## CuNi3 (space group Pm-3m)
GGA-PBE results
remark: doubtful: it includes the strain energy of another functional's geometry
ΔE_mix vs. Fm-3m Cu and Fm-3m Ni: 41.92 meV atom⁻¹

## Cu3Ni (space group Pm-3m)
GGA-PBE results
remark: doubtful: it includes the strain energy of another functional's geometry
ΔE_mix vs. Fm-3m Cu and Fm-3m Ni: 20.88 meV atom⁻¹